At the HSE06 ΔSCF on r2SCAN+rVV10 geometries level, a C atom (in C5H9O2; bonded to 4 C) of reacted tBuCOOH (split into C5H9O2 (on Si) and H (on O)) on dried amorphous SiO2 surface with strained, exposed Si and a free OH density of 1.4 nm⁻² (0.69 nm⁻² coverage) (remark: not checked against measurements; one small patch, and a learned potential made the glass; the surface is metastable, as it has a lower form; other products may be lower) shows a core-level C 1s binding-energy shift (relative to C bonded to 4 C in gaseous tBuCOOH) of 0.07 eV.
At the r2SCAN ΔSCF on r2SCAN+rVV10 geometries level, a C atom (in CH3; bonded to 3 H, and to Al of the surface) of reacted SiMe4 (split into C3H9Si (on Al and N) and CH3 (on Al)) on bare AlN(10-10) surface (1.08 nm⁻² coverage) (remark: not checked against measurements; other products may be lower) shows a core-level C 1s binding-energy shift (relative to C bonded to 3 H and Si in gaseous SiMe4) of -1.92 eV, an initial-state part of the C 1s shift (relative to C bonded to 3 H and Si in gaseous SiMe4) of -0.46 eV and a final-state (screening) part of the C 1s shift (relative to C bonded to 3 H and Si in gaseous SiMe4) of -1.46 eV.
According to r2SCAN ΔSCF on r2SCAN+rVV10 geometries, a C atom (bonded to 2 H, C and Al, and to Mo of the surface) of intact adsorbed AlEt3 on Mo(110) with half a monolayer of O adsorbed at three-fold hollows in a (2×1) pattern (0.89 nm⁻² coverage) (remark: not checked against measurements; at best metastable, as a reacted form is lower) has a core-level C 1s binding-energy shift (relative to C bonded to 2 H, C and Al in gaseous AlEt3, after adding the adsorbate-free surface's work function) of -1.05 eV, an initial-state part of the C 1s shift (relative to C bonded to 2 H, C and Al in gaseous AlEt3, after adding the adsorbate-free surface's work function) of 1.84 eV and a final-state (screening) part of the C 1s shift (relative to C bonded to 2 H, C and Al in gaseous AlEt3, after adding the adsorbate-free surface's work function) of -2.89 eV.
According to PBEsol ΔSCF on r2SCAN+rVV10 geometries, a C atom (in CH3O; bonded to 3 H and O) of reacted Ge(OMe)4 (split into C3H9GeO3 (on Cu) and CH3O (on Cu)) on bare Cu(111) (coverage 1.14 per nm²) (remark: not checked against measurements; other products may be lower) has a core-level C 1s binding-energy shift (relative to C bonded to 3 H and O in gaseous Ge(OMe)4, after adding the adsorbate-free surface's work function) of -1.47 eV.
According to r2SCAN ΔSCF, a defect pair of a substitutional carbon impurity and oxygen in an interstitial position in Si (charge 0, atom: C with 4 Si at 1.95 to 2.03 Å, part of the defect) (remark: such values missed their lab check; one k-point can split like atoms by about 0.3 eV) has a core-level C 1s binding-energy shift (relative to C on Si's site at charge 0) of -0.19 eV, an initial-state part of the C 1s shift (relative to C on Si's site at charge 0) of -0.28 eV and a final-state (screening) part of the C 1s shift (relative to C on Si's site at charge 0) of 0.09 eV.
At the RPBE ΔSCF on r2SCAN+rVV10 geometries level, a C atom (in C2F3O; bonded to O and C, and to Co of the surface) of reacted CF3COOH (split into OH (on Co and Si) and C2F3O (on Co and Si)) on bare CoSi2(111), ending in a Si-Co-Si trilayer (coverage 0.91 per nm²) (remark: not checked against measurements; other products may be lower) shows a core-level C 1s binding-energy shift (relative to C bonded to 2 O and C in gaseous CF3COOH, after adding the adsorbate-free surface's work function) of -5.99 eV.
According to PBEsol ΔSCF on r2SCAN+rVV10 geometries, a C atom (in C2H6AlO3; bonded to 3 H and O) of the adsorbed product of the step O-AlMe2* + O3 → O-AlMe(OOOMe)* (earlier: AlMe3 monomer binds at O-H and loses Me as CH4) on hydroxylated α-Al2O3(0001), with 15.3 bridging OH per nm² (coverage 0.73 per nm²) (remark: not checked against measurements; the product may have lower forms) has a core-level C 1s binding-energy shift (relative to C bonded to 3 H and Al in gaseous AlMe3) of 1.11 eV.
At the r2SCAN ΔSCF on r2SCAN+rVV10 geometries level, a C atom (bonded to 3 F and C; one of 2 alike) of intact adsorbed hexafluoroacetylacetone (enol) on bare m-HfO2(-111) surface (0.76 nm⁻² coverage) (remark: not checked against measurements; at best metastable, as a reacted form is lower) shows a core-level C 1s binding-energy shift (relative to C bonded to 3 F and C in gaseous Hhfac, 1.34, 1.34, 1.34 and 1.52 Å from its heavy neighbours) of -1.50 eV, an initial-state part of the C 1s shift (relative to C bonded to 3 F and C in gaseous Hhfac, 1.34, 1.34, 1.34 and 1.52 Å from its heavy neighbours) of -0.29 eV and a final-state (screening) part of the C 1s shift (relative to C bonded to 3 F and C in gaseous Hhfac, 1.34, 1.34, 1.34 and 1.52 Å from its heavy neighbours) of -1.21 eV.
At the RPBE ΔSCF on r2SCAN+rVV10 geometries level, a C atom (in C5H5; bonded to H and 2 C, and to 2 Ru of the surface) of the adsorbed product of the step RuCp2 → Ru(C5H5)* + C5H5* on clean Ru(0001) (0.99 nm⁻² coverage) (remark: not checked against measurements; the product may have lower forms) shows a core-level C 1s binding-energy shift (relative to C bonded to H, 2 C and Ru in gaseous RuCp2, after adding the adsorbate-free surface's work function) of -0.66 eV.
At the r2SCAN ΔSCF on r2SCAN+rVV10 geometries level, a C atom (in C7H12HfNO; bonded to 3 H and N; one of 2 alike) of the adsorbed product of the step O-Hf(C5H5)(NMe2)2* + H2O → O-Hf(C5H5)(NMe2)(OH)* + HNMe2 (earlier: HfCp(NMe2)3 binds at O-H and loses NMe2 as HNMe2) on OH-terminated m-ZrO2(-111) (4.5 bridging OH nm⁻²) (0.75 nm⁻² coverage) (remark: not checked against measurements; the product may have lower forms) shows a core-level C 1s binding-energy shift (relative to C bonded to 3 H and N in gaseous HfCp(NMe2)3) of -0.55 eV, an initial-state part of the C 1s shift (relative to C bonded to 3 H and N in gaseous HfCp(NMe2)3) of 0.43 eV and a final-state (screening) part of the C 1s shift (relative to C bonded to 3 H and N in gaseous HfCp(NMe2)3) of -0.98 eV.
According to r2SCAN ΔSCF on r2SCAN+rVV10 geometries, a C atom (in C9H24HfN3; bonded to 2 H, N and C; one of 3 alike) of the adsorbed product of the step O-H* + Hf(NEtMe)4 → O-Hf(NEtMe)3* + HNEtMe on dimerized Ge(100) (2×1) fully covered by OH/H pairs, one per dimer, with the OH groups in line along one side of the row (0.78 nm⁻² coverage) (remark: not checked against measurements; the product may have lower forms) has a core-level C 1s binding-energy shift (relative to C bonded to 2 H, N and C in gaseous Hf(NEtMe)4) of -0.56 eV, an initial-state part of the C 1s shift (relative to C bonded to 2 H, N and C in gaseous Hf(NEtMe)4) of 0.43 eV and a final-state (screening) part of the C 1s shift (relative to C bonded to 2 H, N and C in gaseous Hf(NEtMe)4) of -0.99 eV.
According to PBEsol ΔSCF on r2SCAN geometries, Si on C's site next to interstitial C in C (Fd-3m) (charge -2, atom: C with 3 C at 1.33 to 1.39 Å, part of the defect) (remark: such values missed their lab check) has a core-level C 1s binding-energy shift (relative to the perfect crystal) of -6.99 eV.
At the PBEsol ΔSCF on r2SCAN geometries level, carbon substituting for nitrogen in beta-Si3N4 (P6_3/m) (charge -1, on the N site with 3 Si at 1.73 to 1.74 Å, atom: C with 3 Si at 1.73 to 1.74 Å, part of the defect) (remark: such values missed their lab check) shows a core-level C 1s binding-energy shift (relative to C on Si's site at charge 0) of -8.54 eV.
At the r2SCAN ΔSCF on r2SCAN+rVV10 geometries level, a C atom (bonded to 3 H and In; one of 2 alike) of intact adsorbed InMe3 on clean C54-TiSi2(001) (0.64 nm⁻² coverage) (remark: not checked against measurements; the thin slab distorts; the surface is metastable, as it has a lower form; at best metastable, as a reacted form is lower) shows a core-level C 1s binding-energy shift (relative to C bonded to 3 H and In in gaseous InMe3, after adding the adsorbate-free surface's work function) of -2.13 eV, an initial-state part of the C 1s shift (relative to C bonded to 3 H and In in gaseous InMe3, after adding the adsorbate-free surface's work function) of -0.04 eV and a final-state (screening) part of the C 1s shift (relative to C bonded to 3 H and In in gaseous InMe3, after adding the adsorbate-free surface's work function) of -2.09 eV.
At the r2SCAN ΔSCF on r2SCAN+rVV10 geometries level, a C atom (bonded to H, 2 C and Ru; one of 7 alike) of intact adsorbed Ru(EtCp)2 on Ir(111), with a quarter layer of O in fcc hollows (2×2) (coverage 0.98 per nm²) (remark: not checked against measurements; partly dissociated, with a bond stretched by over 18%; the hole is probably overscreened in this small cell) shows a core-level C 1s binding-energy shift (relative to C bonded to H, 2 C and Ru in gaseous Ru(EtCp)2, 1.43, 1.43 and 2.18 Å from its heavy neighbours, after adding the adsorbate-free surface's work function) of 0.85 eV and a final-state (screening) part of the C 1s shift (relative to C bonded to H, 2 C and Ru in gaseous Ru(EtCp)2, 1.43, 1.43 and 2.18 Å from its heavy neighbours, after adding the adsorbate-free surface's work function) of -1.37 eV.
At the r2SCAN ΔSCF on r2SCAN+rVV10 geometries level, a C atom (in C2H5; bonded to 2 H and C, and to 2 Ru of the surface) of reacted ZnEt2 (split into C2H5Zn (on Ru) and C2H5 (on Ru)) on bare RuAl(110) (coverage 1.00 per nm²) (remark: not checked against measurements; other products may be lower) shows a core-level C 1s binding-energy shift (relative to C bonded to 2 H, C and Zn in gaseous ZnEt2, after adding the adsorbate-free surface's work function) of -0.03 eV, an initial-state part of the C 1s shift (relative to C bonded to 2 H, C and Zn in gaseous ZnEt2, after adding the adsorbate-free surface's work function) of 2.94 eV and a final-state (screening) part of the C 1s shift (relative to C bonded to 2 H, C and Zn in gaseous ZnEt2, after adding the adsorbate-free surface's work function) of -2.97 eV.
According to PBEsol ΔSCF on r2SCAN+rVV10 geometries, a C atom (bonded to 3 H and Si; C-Si 1.85 Å) of intact adsorbed SiMe3(NHSiMe3) on bare amorphous InGaZnO4 (coverage 0.86 per nm²) (remark: not checked against measurements; one small patch, and a learned potential made the glass; a bond of the surface opens) has a core-level C 1s binding-energy shift (relative to C bonded to 3 H and Si in gaseous SiMe3(NHSiMe3)) of -0.31 eV.
At the r2SCAN ΔSCF on HSE06 geometries level, a C atom (bonded to 2 O at 1.37 to 1.39 Å and 2 Si at 1.90 to 1.92 Å; bonded to the added O; 0.5 Å into the 4H-SiC from the interface at the C face (000-1) of 4H-SiC) at interstitial O (charge 0; 0.5 Å into the 4H-SiC from the interface at the C face (000-1) of 4H-SiC) in a stack of nitrided SiO2 layer on the basal faces of 4H-SiC (remark: atoms' shifts narrowly missed their lab check; one small model of the interface; a lower structure may be missing) shows a core-level C 1s binding-energy shift (relative to the same atom without the defect) of 1.55 eV.
According to PBEsol ΔSCF on r2SCAN+rVV10 geometries, a C atom (in C4H4S; bonded to H and 2 C, and to Rh of the surface; one of 2 alike) of reacted thiophene (rearranged) on clean Rh(111) (1.01 nm⁻² coverage) (remark: not checked against measurements; other products may be lower) has a core-level C 1s binding-energy shift (relative to C bonded to H and 2 C in gaseous thiophene, after adding the adsorbate-free surface's work function) of -1.01 eV.
At the RPBE ΔSCF on r2SCAN+rVV10 geometries level, a C atom (in C4H4; bonded to H and 2 C, and to 2 W of the surface) of reacted thiophene (split into C4H4 (on W) and S (on W)) on clean W(110) (0.88 nm⁻² coverage) (remark: not checked against measurements; other products may be lower) shows a core-level C 1s binding-energy shift (relative to C bonded to H and 2 C in gaseous thiophene, after adding the adsorbate-free surface's work function) of -1.32 eV.